Crystal	Symmetry	System	Theory	Remark	Result
rutile (titania)	-	vacant O site (Va_O), charge 0, spin 1, about C1 symmetry, nucleus: Ti with 6 O at 2.00 to 2.03 Å, with the most spin	HSE	-	Voronoi atomic spin population ρ 0.721 electrons; net s-electron spin within the atom's projector augmented-wave sphere 0.006 electrons; p-orbital spin population in the atom's PAW sphere 0.006 electrons; integrated d spin density inside the atomic PAW sphere 0.701 electrons
L12 NbRu3	Pm-3m, #221	-	GGA-PBEsol	not checked against measurements	electron-phonon coupling constant λ 0.752; λ_tr 0.723; ω_log 18.1 meV
boron-doped amorphous silica (4 B per 15 Si, Si30B8O72 supercell)	-	reaction B-O + NH3 → B-NH2 + H-O of one molecule with one B-O bond, at one 1.37 Å bond picked for a low product, with the attacked B bonded to 3 O, and the leaving O to 2 B at an angle of 130° to the bond, with the molecule beside it, before it reacts	r2SCAN+rVV10	the glass is a bond-switching model	attacked-B Bader charge 2.44 e; q_Bader(leaving O) -1.63 e; q_Bader(N of the molecule) -1.33 e; q_Bader(transferred H) 0.46 e
gas-phase ion-pair formation e⁻ + HNEt2 → CH3CHNHCH2CH3⁺ + H⁻ + e⁻	-	parent molecule: diethylamine	CCSD(T)//ωB97X-D3(BJ)	not checked against measurements	thermochemical reaction threshold ΔE(0 K) 8.36 eV
isolated system of one neutral scandium atom and one neutral iron atom	-	lowest-energy state found, zero impact parameter, as a function of c.m. collision energy	scalar-relativistic PBE0	not checked against measurements	distance of closest approach r_0 at E = 1 eV 1.529 angstrom; distance of closest approach r_0 at E = 3 eV 1.423 angstrom; distance of closest approach r_0 at E = 10 eV 1.269 angstrom; distance of closest approach r_0 at E = 30 eV 1.099 angstrom; distance of closest approach r_0 at E = 100 eV 0.880 angstrom; distance of closest approach r_0 at E = 300 eV 0.689 angstrom
Si–Si bond cleavage by water in the Si cluster model SiH2F-SiH3 in the aqueous phase	-	associative route in pure H₂O, 3 explicit waters in addition to the reactants	PBE0-D3(BJ)/SMD//B3LYP-D4	this method missed its lab check; the vibrations don't confirm a saddle	effective activation Gibbs energy at 25 °C (maximum rise above the lowest preceding minimum, reactants included) 89.1 kJ mol⁻¹; decadic logarithm of the Eyring–Polanyi rate per bond in s⁻¹ at 25 °C in neat water -2.8
Cu on Zr's site in amorphous Ni50Zr50	-	mean over sites	r²SCAN	a learned potential made the glass	Bader charge of Cu -0.51 e; V_Bader(Cu) 15.9 Å^3; magnetic moment per Cu atom 0.0 μB; distance from Cu to its nearest neighbor 2.52 angstrom
thermal ALD of RhSi on Si-terminated MnP-type RhSi(011) (axes b < a < c) from Rh(acac)(CO)2, then SiCl4, then H2	-	doses: 10 Pa for 2 s then 100 Pa for 10 s then 100 Pa for 10 s, with 5 s purges, acac: acetylacetonate	a mean-field microkinetic model on optB88-vdW//rev-vdW-DF2 (worse than guessing on published processes)	this model missed its lab check; growth from the precursor alone may be false; the precursor already loosens a ligand as it lands; the model has no sink for the precursor's carbon, so any that stays limits growth; self-limited growth, off the film's composition	net Rh growth per cycle at 400 °C 5.8 atoms/nm²; net Si growth per cycle at 400 °C 0.75 atoms/nm²
H2O adsorbed on Si(111)-(1×1)-H with monolayer H termination of the top Si atoms	-	molecular adsorption, coverage 0.87 nm⁻²	CCSD(T)-corrected RPA+rSE//r2SCAN+rVV10	not checked against measurements	adsorption energy, defined as E(adsorbate/surface) − E(surface) − E(free adsorbate) -0.09 eV
a-InGaO (In:Ga = 1:5)	-	O atom (bonded to 3 Ga; 2.23 Å from the defect) at an O vacancy holding one H (charge +1; as H on metal; the missing O was bonded to 3 Ga; nearest metals Ga at 2.0 Å, Ga at 2.2 Å, Ga at 2.7 Å, Ga at 3.0 Å and Ga at 3.3 Å)	r²SCAN	such values missed their lab check; a learned potential made the glass; includes a lasting rearrangement of the glass	NQCC C_Q for ¹⁷O 5.73 MHz; EFG asymmetry parameter η 0.66
a free-standing (001) film of 6 cation layers cut from tetragonal (P42/nmc) Hf0.5Zr0.5O2	-	indexed on a 3.6 × 3.6 × 5.2 Å cell, Hf and Zr in alternate planes, at +3% biaxial strain, bare, held to its symmetry	PBEsol on r2SCAN+rVV10 geometries	not checked against measurements	parent-crystal energy at the film's strain, referenced to the bulk monoclinic P21/c phase at zero strain 219.0 meV per cation
amorphous In-Ga-Zn oxide (In:Ga:Zn = 4:2:3)	-	O atom (neighbours Ga at 1.90 Å (which has 4 O), Ga at 1.99 Å (4 O), In at 2.19 Å (5 O), In at 2.54 Å (5 O); 2.11 Å from the defect) at an O vacancy (charge +2; the missing O was bonded to 3 In; nearest metals In at 2.3 Å, In at 2.4 Å, In at 2.7 Å, Ga at 3.0 Å and Zn at 3.1 Å), 1 eV broadening, energy scale calibrated to ZnO's measured peak	r2SCAN with half a core hole	not checked against measurements; a learned potential made the glass; includes a lasting rearrangement of the glass	absolute height of the 1st of 3 peaks in the oxygen K-edge absorption spectrum 0.79 Mb; O K-edge XAS peak cross-section (peak 2 of 3) 1.19 Mb; photoabsorption cross-section σ at the 3rd of 3 O K-edge peaks 0.49 Mb
aluminum nitride	-	Zr substituting for Al (Zr_Al), spin-polarized, total moment 0 μB at charge state +1 and 1 μB at charge state 0	HSE	such energies were too low in their lab check	vertical optical emission energy, conduction band to defect, charge +1 before capture 0.25 eV; Franck-Condon photoionization energy for electron release from charge 0 1.82 eV; classical (Franck-Condon) emission energy for radiative hole capture at charge 0 3.78 eV; vertical absorption energy for exciting a valence band electron to the defect at charge +1 5.35 eV
a-In-Ga-Zn-O (In:Ga:Zn = 4:1:1) containing an H_i defect	-	174-atom model no. 2, E_F = E_CBM, chemical potential from ½H2	HSE06 (relaxed in HSE06)	a learned potential made the glass; not checked against measurements	site-minimum formation energy, charge +1 -1.23 eV; energy of formation at the most favourable site (charge -1, only the hydride included at -1) 0.78 eV
gas-phase reaction Si(CH2tBu)(OMe)3 → Si(OMe)3 + CH2tBu	-	-	a collision-limit estimate on ωB97M(2)//PBE0-D3(BJ)	not checked against measurements	upper bound on log10(k∞/s⁻¹) at 200 °C -23.2; upper bound on log10(k∞/s⁻¹) at 300 °C -15.5; upper bound on log10(k∞/s⁻¹) at 400 °C -10.1
amorphous multicomponent oxide with In, Ga and Zn cations in a mole ratio of 1:2:1	-	O atom (neighbours Ga at 1.83 Å (which has 4 O), Ga at 1.86 Å (5 O), In at 2.13 Å (5 O)), undefected host, quenched structure no. 3, broadening width 1 eV, energies corrected to reproduce the experimental peak in ZnO	r2SCAN with a full core hole	such values missed their lab check; a learned potential made the glass	onset energy of the oxygen K-edge NEXAFS spectrum at the 0.25 Mb level 532.87 eV; O K-edge absorption centroid position in the 528–548 eV window 538.75 eV; energy of the 1st of 2 peaks in the oxygen K-edge X-ray absorption spectrum 535.4 eV; O K-edge XAS peak position (peak 2 of 2) 538.0 eV
amorphous InGaZnO4 with a low mass density of 4.75 g cm⁻³	-	Zn atom (bonded to 4 O; 3.40 Å from the defect) at an O vacancy holding two H (charge 0; as two H on metals; the missing O was bonded to 2 In and 1 Zn; nearest metals In at 2.1 Å, In at 2.5 Å, Zn at 2.5 Å, Zn at 2.6 Å and Zn at 3.7 Å)	r²SCAN	such values missed their lab check; a learned potential made the glass	C_Q(⁶⁷Zn) 14.5 MHz; EFG asymmetry parameter η 0.78
a-HfO2 (6.7 OH/nm²)	-	reaction O-H* + HfCp(NMe2)3 → O-Hf(C5H5)(NMe2)2* + HNMe2 (HfCp(NMe2)3 = (cyclopentadienyl)tris(dimethylamido)hafnium) at a full inhibitor layer of trichloro(propyl)silane (bound by Si(nPr)Cl3 + H* → SiC3H7Cl2* + HCl; 2.5 per nm²), cell footprint 1.19 nm²	HSE06-D3(BJ)//r2SCAN+rVV10	not checked against measurements; a higher saddle may lie on the way; a spectator ligand has slipped on or left its metal; an unconfirmed saddle; one patch of a glass that a learned potential made	ΔE_TS (vs. separated reactants) 2.05 eV; barrier height measured from the adsorbed state 2.95 eV; inhibitor-induced shift in transition-state energy (inhibited minus uninhibited surface, each at its best site) 3.80 eV
hcp Ru(0001) under a thin melt-quenched TiN layer	-	layer of 43 atoms per nm², mean of 2 samples, 101 Å² surface cell	LAK + Boltzmann transport	the same calculation in r2SCAN missed its lab check; a learned potential made the layer; so thin a layer can crystallize, which makes the result depend on the cell	diffuse scattering fraction 1 - p (0 for specular scattering) 0.669; (ρ − ρ_bulk)·d per surface of a thick film 4.80 μΩ cm nm
OH-terminated α-cristobalite SiO2(101) bearing 4.9 single Si–OH groups per square nanometer	-	Ge atom (in C6H20GeHfN3O3; bonded to 3 O, and to O of the surface) of the adsorbed product of the step Ge-O-H* + Hf(NMe2)4 → Ge-O-Hf(NMe2)3* + HNMe2 (earlier: GeCl4 binds at O-H and loses Cl as HCl, then H2O replaces the grafted group's Cl with OH, releasing HCl (three times)), adsorbed at an areal density of 0.61/nm²	r2SCAN on r2SCAN+rVV10 geometries	the product may have lower forms	initial-state Bader charge of Ge (no core hole) 2.47 e; Bader charge on core-ionised Ge, counting the hole's positive charge 2.78 e; Bader electrons gained by the adsorbate upon core-hole creation (overestimates the charge transfer) 0.21
a-Si3N4 slab terminated by NH2 (4.3 nm⁻²) and NH (4.3 nm⁻²)	-	reaction N-H* + Ru(tmm)(CO)3 → N-Ru(CO)3(tmm·H)* (Ru(tmm)(CO)3 = tricarbonyl(trimethylenemethane)ruthenium) at a full inhibitor layer of acetylacetone (enol) (bound by Hacac + NH2* → C5H7O2* + NH3; 3.4 per nm²), lateral cell area 1.16 nm², under 10 Pa of gas	transition-state theory on rev-vdW-DF2//r2SCAN+rVV10	not checked against measurements; from a constrained structure, not a true saddle; its edge-sharing tetrahedra may be unusually reactive; one patch of a glass that a learned potential made; the final products' energy is unknown; the slab has a lower form; with estimated vibrations	log10 of the site-normalised net rate (s⁻¹) at 150 °C, parallel reactions not considered -44.1; log10 of the site-normalised net rate (s⁻¹) at 250 °C, parallel reactions not considered -35.8; log10 of the site-normalised net rate (s⁻¹) at 350 °C, parallel reactions not considered -30.1
bixbyite In2O3	Ia-3	Ni on In's site, on the In site with 6 O neighbours at a mean 2.18 Å, net spin 1 μB at charge 0 and 2 μB at charge -1	DD-r2SCAN + one-dimensional multiphonon theory with HSE06 coupling	such values missed their lab check badly, and real capture can be far faster	σ_n (direct multiphonon, 300 K, q = 0) 6.6e-17 cm²
bare Pt(111) surface	-	reaction [C2H4O]H* + HfCl4 → [C2H4O]HfCl3* + HCl at a full inhibitor layer of ethanol (bound by EtOH → C2H5O* + ½ H2; 4.2 per nm²), lateral cell area 1.67 nm², under 10 Pa of gas	transition-state theory on rev-vdW-DF2//r2SCAN+rVV10	not checked against measurements; from a constrained structure, not a true saddle; the reference layer relaxed to a lower form; with estimated vibrations	log10 of the site-normalised net rate (s⁻¹) at 150 °C, parallel reactions not considered -0.1; log10 of the site-normalised net rate (s⁻¹) at 250 °C, parallel reactions not considered 0.6; log10 of the site-normalised net rate (s⁻¹) at 350 °C, parallel reactions not considered 0.5
reaction Ru(chd)(CO)3* → Ru(chd)(CO)2* + CO* on Ru(0001) precovered with 7.5 NH per nm²	-	1.59 nm² cell, chd: 1,3-cyclohexadiene	r2SCAN+rVV10//rev-vdW-DF2	the same calculation in rev-vdW-DF2 missed its lab check on clean surfaces' barriers; the top lies below the separated reactants or products	E_a from the adsorbed reactant -0.04 eV; apparent activation barrier, referenced to the gas-phase reactant -3.64 eV; transition-state energy relative to that on the clean surface, both referenced to the gas phase 0.53 eV